TPSS run on Fe4Si3Ge (Im-3m) finished: ΔH_mix relative to FeSi (Pm-3m) and FeGe (Pm-3m) = 34.14 meV atom⁻¹